hexagonal lanthanum oxide (P3̄m1), Cr substitutional on La (Cr(La)), charge-state-specific ground-state geometry / r²SCAN (remark: the supercell may bias an open shell's anisotropy; not checked against measurements) / minimum principal component of the elastic dipole tensor for q = 0 (positive = expansive) -9.7 eV / median of the three elastic dipole tensor eigenvalues for the defect with charge 0 (positive when the crystal tends to expand) -6.8 eV / P1 in the 0 charge state (elastic dipole principal values ordered P1 ≥ P2 ≥ P3, positive for dilatation of the crystal) -0.1 eV
the gas-phase ion-pair formation e⁻ + NbBr → Nb⁺ + Br⁻ + e⁻ / r2SCAN-D4//ωB97X-D3(BJ) (remark: not checked against measurements; an atom's spin-orbit lowering may be too small) / thermodynamic energy threshold E_thr at 0 K 7.66 eV
H₂O adsorption complex on an isolated two-dimensional MoSe₂ single layer, 0.66 intact molecules per nm² / r2SCAN+rVV10 / Q_Bader(adsorbate), net -0.01 e / vacuum energy level shift on adsorption 0.21 eV
aqueous [Ni(C2H3O2)(OH)(H2O)4], octahedral, triplet, ligand bound by 1 carboxyl O; ligand, in any protonation state: acetate / ωB97M-V/SMD//B3LYP-D4 with no outer waters / Wiberg bond order between nickel and the coordinated carboxyl oxygen 0.17 / Ni-OH bond order (Wiberg) 0.28 / smallest Wiberg bond order among the Ni–OH2 bonds 0.14 / WBI_max(Ni–OH₂) 0.15
bixbyite indium oxide (Ia3̄), Fe substitutional on In (Fe(In)), In site with 6 O ligands, mean bond length 2.19 Å, net spin moment 4 μB when the charge is +1 and 5 μB when it is 0 / DD-r2SCAN + one-dimensional multiphonon theory with HSE06 coupling (remark: the host also self-traps holes; from an extrapolated curve; such values missed their lab check badly, and real capture can be far faster) / direct multiphonon hole capture cross-section at room temperature, charge state 0 2.5e-15 cm²
nitrogen vacancy near the Al₂O₃/GaN(0001) interface, 3.5 Å inside GaN from its N-polar (0001̄) interface with Al₂O₃ (interface 2), bonded to 4 Ga / HISS (remark: one site in one model; not converged with the cell's size; the same calculation in HSE06 missed its lab check) / E(+3/+1) − EV, with EV of GaN 1.10 eV
a-InGaZnO₄ at a low density of 5.53 g/cm³, In atom (bonded to 4 O; 3.16 Å from the defect) at an O vacancy (charge +2; the missing O was bonded to 1 In, 1 Ga and 1 Zn; nearest metals Zn at 2.4 Å, In at 2.5 Å, Ga at 2.7 Å, Zn at 3.0 Å and In at 3.2 Å) / HSE06 on r2SCAN geometries (remark: such values missed their lab check, which had only other elements; a learned potential made the glass) / ¹¹⁵In nuclear quadrupole coupling constant (C_Q) 300 MHz
transition state in the aqueous cleavage of the Mo-O bond of MoO2(OH)-OMoO2OH (a cluster model of MoO3) by OH⁻, 3 further explicit waters, etchant at 1 mol/L, hydrolysis; at this point: Mo-O breaks / B3LYP-D4/C-PCM / molybdenum–oxygen separation along the bond to the leaving group 2.913 Å / magnitude of the imaginary vibrational frequency 46 cm⁻¹
acetylacetone (enol) adsorbed on bare Si0.5Ge0.5(100), with buckled dimers (p(2×2)), 0.82 intact molecules per nm² / ωB97M-V//r2SCAN+rVV10 (remark: the same calculation in r2SCAN+rVV10 missed its lab check; one random arrangement of the alloy) / adsorption energy, defined as E(adsorbate/surface) − E(surface) − E(free adsorbate) -2.39 eV
the third transition state in the aqueous cleavage of the Si-N bond of Si(NHSiH3)(OH)2-NHSiH3 (a cluster model of silicon nitride) by water, 3 further explicit waters, in pure water, associative path; at this point: Si-N breaks / ωB97M-V/SMD//B3LYP-D4 / Si-N Wiberg bond order (bond to the leaving group) 0.22 / intrinsic atomic orbital partial charge on the central silicon atom 1.84 e / q_IAO(leaving N) -0.96 e
tetragonal tantalum phosphide (TaP) (I4₁md), free-standing wire, 0.78 nm across and running along [100],, periodic Ta₅P₅ cell of 10 atoms, current parallel to the wire, at 300 K / r²SCAN (remark: not checked against measurements; very sensitive to the Fermi level) / ballistic conductance G with a rigid -0.2 eV shift of the Fermi level 4.19 G₀ / ballistic conductance G with a rigid -0.1 eV shift of the Fermi level 2.17 G₀ / ballistic conductance G with a rigid +0.1 eV shift of the Fermi level 3.88 G₀ / ballistic conductance G with a rigid +0.2 eV shift of the Fermi level 4.00 G₀
SiF₂N(CH₃)₂* ⟶ SiFN(CH₃)₂* + F* dissociation on the mixed Ru/Si-terminated (110) facet of RuSi (CsCl type) / rev-vdW-DF2 (remark: not checked against measurements) / reaction energy at infinite separation of the adsorbed species 0.77 eV
bare Cu(111), C atom (in CH3In; bonded to 3 H and In) of reacted InMe3 (split into CH3In (on Cu) and 2 × CH3 (on Cu)), coverage 1.14 per nm² / PBEsol ΔSCF on r2SCAN+rVV10 geometries (remark: its lab check passed, but had no case like this; other products may be lower; the hole is probably overscreened in this small cell; a charge-transfer final state, so the main line may lie higher) / C 1s BE (vs. EF, one-point calibration to experiment) 284.02 eV
aqueous cleavage of the Si-O bond of Si(OH)3-OAl(OH)3⁻ (a cluster model of a silicate of Al) by OH⁻, 3 added explicit waters, c(etchant) = 1 mol/L, along the associative path / r2SCAN-D4/SMD//B3LYP-D4 (remark: this method missed its lab check; continuum solvation is poor at so high a charge; includes the metal's uptake of water; the metal may hold too few waters; forms with a further bridge, which can be much lower, were left out) / relative Gibbs energy of the pre-reactive complex (25 °C, separated reactants as zero) -6.4 kJ/mol / first transition-state free energy referenced to the reactants at infinite separation (silicon–oxygen bond formation, 25 °C) 53.6 kJ/mol / ΔG of the first intermediate (adduct) vs. separated reactants at 25 °C 41.2 kJ/mol / ΔG(separated reactants → adduct Int2) at 25 °C 66.9 kJ/mol / G_rel of the product complex (25 °C, reference: infinitely separated reactants) 9.4 kJ/mol
interstitial K atom in amorphous hydrogenated silicon carbonitride, a-SiCN:H, containing 21 at.% H, q = 0, mean over supercells / r²SCAN (remark: the glass is a bond-switching model; charge or spin leaves the guest in some cells; the guest binds to a flaw of the glass in some cells) / Bader charge of K in the initial-state minimum before the hop 0.84 e / M_tot (initial state of migration) 1 μB / nearest-neighbor distance of K in the initial state of migration 2.61 Å / elastic strain energy of the glass network at the start of migration 0.67 eV
the gas-phase ion-pair formation e⁻ + SiClI2 → SiI2⁺ + Cl⁻ + e⁻ / CCSD(T)//ωB97X-D3(BJ) (remark: not checked against measurements) / thermodynamic energy threshold E_thr at 0 K 8.04 eV